compound; space group; system; experimental value; functional; remark; result
NbTaC₂; C2; -; -; DFT-r2SCAN; -; DOS within ~0.4 eV of EF 0.542 states/eV per atom
CdHg; R3̄m; -; -; SevenNet-0 (machine-learned potential); -; V/N 25.1 Å³/atom
Th₃Si₂(101) surface; P4/mbm; 7.3 Å thick; -; r²SCAN+SOC; -; DOS within ~0.2 eV of EF 0.851 states/eV per atom
Hg₂STe; P3m1; Ag substitutional on Hg (Ag_Hg) (next to 1 S and 3 Te), 1 out of 18; -; DFT-PBEsol; -; substitution energy 0.29 eV
Zn₂Li₂AsP; P4̄m2; -; -; DFT-PBE; -; "Γ-point frequency of the computational cell's topmost phonon branch 376.8 cm-1; ΔH_mix relative to LiZnP (F4̄3m) and LiZnAs (F4̄3m) 5.321 meV per atom"
MoTiS₄; P6̄m2; Cl substitutional on S (Cl_S) (next to 3 Mo), doped with 25% chlorine; -; DFT (LDA); doubtful; DOS within ~0.4 eV of EF 0.614 states/eV per atom
VTiSi2; Cmmm; (010) surface, 4.2 Å film; -; DFT (LDA); -; work function 4.21 eV
2H-MoTe2; P63/mmc; sheet, 2 layers; MoTe2 (P63/mmc): ionisation energy 4.9 eV ((0001) face, photoemission); rev-vdW-DF2; -; E_vac − E_VBM 5.01 eV